First-principles data

[r2SCAN+rVV10] Ba5Te3F4 (P4/mmm): magnetization M = 0.00 μB per atom
[r²SCAN] TlCo2PtO6 (P312): magnetization M = 0.00 μB per atom
[PBE] UMgSn (#129): calculated density = 8.27 g/cm^3, energy above the convex hull of competing phases = 220 meV atom⁻¹, atomization energy per atom = 3.56 eV/atom, DOS(EF) = 1.93 per eV per atom
[r²SCAN] Rb5TlO4 (#2): energy above the convex hull of competing phases = 10 meV atom⁻¹
[r²SCAN] ScCo3C (#221), no spin: shear modulus μ = 105 GPa, elastic modulus (E) = 273 GPa
[r²SCAN] NdMnGeH (#129): formation energy = -0.74 eV/atom
[r2SCAN+rVV10] Gd2SeBr2 (#166): magnetization M = 0.00 μB per atom
[r²SCAN] Ag2Se (silver selenide) (#62): formation energy = -0.12 eV/atom [experiment: Ag2Se (α (naumannite), P212121): formation enthalpy = -42.73 kJ/mol (solid-state EMF cell)]